compound; space group; system; theory; remark; surface energy [J/m²]
cubic palladium silicide; Fm-3m; (311) facet, 11.9 Å thick film; vdW-DF3-opt2; doubtful: it includes the strain energy of another functional's geometry; 1.7
tetragonal Ni2AuIn2; P4/mbm; (101) facet, 12.0 Å thick film; r²SCAN; -; 1.2
trigonal SrLaCu2Sb2; P-3m1; (11-20) facet, 6.6 Å thick film; r²SCAN; -; 1.0
RhPd8; I4/mmm; (100) surface, 8.2 Å film; r2SCAN+SOC; doubtful: it includes the strain energy of another functional's geometry; 1.9